crystal	symmetry	functional	ΔH_f [eV per atom]
Co1 Hf3 Ir1 Si4	Cm	PET-OMat-S (machine-learned potential)	-0.77